Computed values

Crystal  Space group  Case  Theory  HSE06 adsorption energy of CO [eV]
rhombohedral SnGeO₃ (0001) surface  R3̄  -  the study of adsorption in HSE06 (starting from r²SCAN+rVV10's structures)  0.00
tetragonal NaIr₂Si₂ (100) surface  I4/mmm  -  the study of adsorption in HSE06 (starting from r²SCAN's structures)  -2.387
KUBr6  R-3  (11-20) surface  the study of adsorption in HSE06 (starting from r²SCAN+rVV10's structures)  -0.13
orthorhombic Bi₂SeS₂ (100) surface  Pnma  slab: large  the study of adsorption in HSE06 (starting from r²SCAN+rVV10's structures)  -0.02